Compound & Case & Theory & Remark & Result \\
\hline
Ag-for-Al substitution at the (211) twin boundary in θ-CuAl$_2$ & most open Al substitutional site, solute coverage 1/0.74 nm⁻² & r2SCAN meta-GGA & not checked against measurements & energy of the segregated solute minus that of the solute on a substitutional site in bulk CuAl$_2$ -0.29 eV \\
Co substituting for Al at the coincidence interface of Al-terminated θ-CuAl2(001) with Ti(0001) & one solute atom per 1.08 nm², matched at 3:15 surface cells, rotated by 15°, Ti strained by 0.1% and -3.6% & DFT (PBEsol) & not checked against measurements; an idealized interface, with no sites tried inside the Ti; the partner has distorted; may depend strongly on the coverage; the interface was relaxed in a higher electronic state & min E$_{seg}$ vs. substitutional solute in bulk CuAl$_2$ (E$_{seg}$ < 0: segregation favored) -0.99 eV \\